First-principles data

Formula; Symmetry; Theory; Remark; Energy of mixing from AlBiO3 and AlYO3 in the C2/m structure [meV/atom]
Al2YBiO6; Cm, no. 8; DFT-PBEsol; doubtful: the cell and its end members may not have kept one structure; 25.20